Q: What does r²SCAN+rVV10 give for the initially bare Cu2O(111) surface at HCl coverage of 7.3 nm⁻² (1.24 nm^2 surface supercell) (remark: a rebuilt layer, which a real surface needn't reach; from a provisional projection)?
A: The ⟨ICOHP⟩ of intact Cu–Cu back bonds prior to surface modification (lifted surface Cu bearing 3 added Cl) is -0.74 eV and the average ICOHP of the intact back bonds to Cu after modification, for a lifted surface Cu atom bonded to 3 added Cl is -0.43 eV.